DFT results

We ran r²SCAN on Zr6In5Sn [Immm, orthorhombic] and found that its mean Bader atomic volume of zirconium is 18.3 Å^3, its mean Bader atomic volume of indium is 25.3 Å^3 and its mean Bader atomic volume of tin is 27.6 Å^3.
When FeRhIrZn [F-43m, cubic] is calculated with r²SCAN, the N(EF) with SOC is 0.34 per eV per atom and the spin-orbit-corrected cohesive energy E_coh is 4.75 eV atom⁻¹.